DFT results

Formula & Symmetry & Method & Result \\
\hline
HfPtSSe3 & Pm & OFR2 & harmonic average of the effective mass of holes over crystal directions 0.570 mₑ \\
Hg3STe2 & C2 & PBEsol & harmonic average of the effective mass of holes over crystal directions 0.635 mₑ; G$_{VRH}$ 12.70 GPa; polycrystalline Young's modulus (Hill) 32.11 GPa; ν$_{VRH}$ 0.264; longitudinal acoustic velocity (polycrystalline average) 2.124 km/s \\
rhombohedral Al$_{2}$Ga$_{2}$In$_{3}$P$_{7}$ & No. 160 & r²SCAN & harmonic average of the effective mass of holes over crystal directions 0.261 mₑ \\
orthorhombic NbLi$_{3}$Se$_{2}$Te$_{2}$ & No. 35 & PBEsol & harmonic average of the effective mass of holes over crystal directions 1.123 mₑ; G$_{VRH}$ 4.32 GPa; polycrystalline Young's modulus (Hill) 11.19 GPa; ν$_{VRH}$ 0.296; longitudinal acoustic velocity (polycrystalline average) 2.086 km/s \\